Within PET-OMat-S (machine-learned potential), GaMn₂Ta (No. 123) ((001)-plane biaxial strain: +3.6%, cell clamped out of plane) is found to have a strain energy of 39.69 meV atom⁻¹ and a ⟨σ_∥⟩ (tension positive) of 12.02 GPa.

ordered Ba₀.₅Ca₀.₅Cu₂O₃ (No. 11) was studied in DFT (r2SCAN), where its volume per atom equals 14.1 Å3/atom.